crystal  symmetry  case  method  maximum n-type power factor at 600 K (τ = 10 fs) [μW/(cm K²)]  maximum p-type power factor at 600 K (τ = 10 fs) [μW/(cm K²)]
NaCdSb  Pnma  temperature: 600, doping: 20  a relaxation time of 10 fs in r²SCAN with spin-orbit coupling  17.8  13.2